Q: What does DFT-PBEsol give for a (010) film of GaTi2Ge3 (approximately 11 Å thick, indexed in the ordered unit cell, with Zr on the outermost Ti sites)?
A: The N(E) within ~0.2 eV of EF is 0.593 states/eV per atom.

Task: estimate the optB88-vdW result for the (100) facet of Pd7V5 [C2/m] (12.2 Å thick layer).
Answer: N(E) within ~0.2 eV of EF 1.155 states/eV per atom

Q: What does DFT-r2SCAN give for the (100) surface of MgAgCu2 [I-4m2] (7.7 Å film) (remark: doubtful)?
A: The N(E) within ~0.2 eV of EF is 0.303 states/eV per atom.

Q: What does DFT-PBEsol give for the (101) surface of Mg3Au2Zn [P4/mmm] (9.4 Å film)?
A: The N(E) within ~0.2 eV of EF is 0.389 states/eV per atom.